First-principles data

Q: What does the RPA on a reaction (on r2SCAN's orbitals, with some energies from r2SCAN) give for BaMg8Al4 (#139) (reaction: uptake_O2) (remark: from its rivals)?
A: The energy released by reactive uptake of O2 in the random-phase approximation is 12.27 eV per molecule.